Calculated properties

LaRu2AlInB (#99) by PET-MAD-S 1.6 (machine-learned potential) → mixing energy relative to LaRu2Al2B and LaRu2In2B in the P4/mmm structure -26.85 meV atom⁻¹